First-principles data

reaction Ni(tmeda)(C2H5)Cl* + H* → Ni(tmeda)Cl* + C2H6* on Al-terminated NiAl(100), tmeda: tetramethylethylenediamine; rev-vdW-DF2 (remark: this method missed its lab check; a bond is so stretched that an adsorbate may be little more than its pieces; a pose with a barely broken bond is lower; an earlier saddle may be higher; the top lies below the separated reactants or products); transition-state energy relative to the separately adsorbed reactants -0.26 eV
theta-Al2O3, nitrogen incorporated on the oxygen sublattice, O site surrounded by 3 Al atoms averaging 1.79 Å away, m_tot(q = 0) = 1 μB, m_tot(q = -1) = 0 μB, q = -1 not in its ground-state configuration; r2SCAN + one-dimensional multiphonon theory with HSE06 coupling (remark: depends on where the coupling is taken; such values missed their lab check badly, and real capture can be far faster); σn (direct multiphonon, 300 K, q = 0) 5.5e-21 cm²